Simulation summary

formula	symmetry	system	functional	remark	formation energy [eV]
TiTaN2	I4_1/amd, No. 141	neutral N vacancy (V_N), Δμ_N = 0 relative to the pure element	r2SCAN+rVV10 on rescaled r2SCAN geometries	not checked against measurements; the real crystal is probably full of vacancies, unlike this ideal one	1.96